[LDA] polar orthorhombic (Pca21) HfO2 with C on 3.12% of the cation sites, stress-free, one quasi-random Hf31CO64 cell (remark: not checked against measurements): calculated band gap (counting any defect levels) = 3.73 eV